Crystal  System  Functional  Remark  Result
InGaZnO4 in the amorphous phase  O atom (bonded to 2 In and 2 Zn; 2.68 Å from the defect) at an O vacancy holding one H (charge -1; as H on metal; the missing O was bonded to 2 In, 1 Ga and 1 Zn; nearest metals In at 1.6 Å, In at 2.0 Å, Zn at 2.2 Å, Ga at 3.3 Å and Ga at 3.4 Å)  r2SCAN  such values missed their lab check; a learned potential made the glass; metals trap two of the electrons, and in HSE06 such forms are almost never as stable as charge +1; the sign means little, as η is near 1  quadrupole coupling C_Q of ¹⁷O -2.50 MHz; field-gradient asymmetry η 1
amorphous SiO2 with 4.1 OH groups/nm²  Si atom (in C3H8ClOSi; bonded to O, C and Cl, and to O of the surface) of the adsorbed product of the step O-Si(nPr)Cl2* + H2O → O-Si(nPr)Cl(OH)* + HCl (earlier: Si(nPr)Cl3 binds at O-H and loses Cl as HCl), 0.69 nm⁻² coverage  PBEsol ΔSCF on r2SCAN+rVV10 geometries  its lab check passed, but had no case like this; one small patch, and a learned potential made the glass; the surface is metastable, as it has a lower form; the product may have lower forms  core-level Si 2p3/2 binding energy (from the vacuum level of the adsorbate-free surface, calibrated to one measured line) 107.89 eV; core-level Si 2p3/2 binding-energy shift (relative to the substrate's own line) -0.69 eV